tetragonal MoSi2(110) ∥ Ti(0001) coincidence interface with C on an Si site, substitution at the most open Si site, coverage one solute per 0.71 nm², 4:9 surface-cell coincidence, twist 0.1°, Ti strained 2.8%/2.5% by DFT (r2SCAN) (remark: not checked against measurements; an idealized interface, with no sites tried inside the Ti; a lower structure may exist; a lower, rearranged form isn't counted; the solute relaxes over 1 Å off that site) -> E_seg vs. substitutional solute in bulk MoSi2 (E_seg < 0: segregation favored) -1.70 eV
Co substituting for Mo at the tetragonal MoSi2(110)/Ti-terminated TiN(111) coincidence interface, most open Mo site substituted (one solute per 0.71 nm²), 4:9 commensurate cells, misorientation 0.1°, TiN strains 0.9% and 0.6% by DFT (r2SCAN) (remark: not checked against measurements; an idealized interface, with no sites tried inside the TiN) -> E_seg vs. substitutional solute in bulk MoSi2 (E_seg < 0: segregation favored) -1.82 eV
tetragonal MoSi2(110) ∥ Ru(0001) coincidence interface with Cl on an Mo site, solute on the most compressed Mo site, 1 solute per 1.24 nm², 7:19 surface-cell match, 4.2° rotation, Ru strained 1.6% and 1.3% by DFT (r2SCAN) (remark: not checked against measurements; an idealized interface, with no sites tried inside the Ru) -> E_seg vs. substitutional solute in bulk MoSi2 (E_seg < 0: segregation favored) -2.00 eV
substitutional Sb on an Si site at the coincidence interface between tetragonal MoSi2(110) and N-terminated hexagonal wurtzite AlN(000-1), A = 0.71 nm² per solute, coincidence lattice of 4:9 surface meshes, azimuthal rotation 0.1°, AlN strained by -2.8% and -3.1% by RPBE (remark: not checked against measurements; an idealized interface, with no sites tried inside the AlN) -> E_seg,min (from a substitutional site in bulk MoSi2, negative if bound) -1.09 eV
P on Mo at the coincident-site interface of tetragonal MoSi2 (110) and β Si3N4 (0001), solute on an Mo site, 1.0 Å from the interface, 0.53 nm²/solute, 3:1 matched surface cells, rotated 29.9°, Si3N4 strained by 3.1%/2.8% by DFT (r2SCAN) (remark: not checked against measurements; an idealized interface, with no sites tried inside the Si3N4) -> E_seg vs. substitutional solute in bulk MoSi2 (E_seg < 0: segregation favored) -4.73 eV
Cu substitution for Si at the (103)[010] symmetric tilt GB in C11b-type MoSi2, one solute per 0.99 nm² of boundary area by DFT (r2SCAN) (remark: not checked against measurements) -> E_seg,min (from a substitutional site in bulk MoSi2, negative if bound) -1.12 eV
Mn-on-Mo substitution at the tetragonal-MoSi2(110)/3C-SiC(111) coincidence interface, Si-terminated on the SiC side, most open Mo site substituted (one solute per 0.71 nm²), 4:9 commensurate cells, misorientation 0.1°, SiC strains -2% and -2.3% by DFT (r2SCAN) (remark: not checked against measurements; an idealized interface, with no sites tried inside the SiC) -> E_seg vs. substitutional solute in bulk MoSi2 (E_seg < 0: segregation favored) -0.72 eV